When NbMo5 (P2/m) is calculated with PBE, the a-axis lattice constant is 2.754 angstrom, the lattice constant b is 4.495 angstrom, the lattice constant c is 7.814 angstrom, the density is 9.829 g/cm³, the average nearest-neighbor distance ⟨dNN⟩ is 2.725 angstrom and the conventional-cell β is 90.01 °.
We ran PBE on the (101̄0) FeSi surface (P6₃/mmc) (4.8 Å thick film) (remark: doubtful) and found that its D(E) averaged from about 0.2 eV below to about 0.2 eV above EF is 0.999 states/eV per atom, its spin polarisation in the vicinity of the Fermi level is -23.72 % and its largest local spin magnetic moment μ_spin is 0.764 μ_B.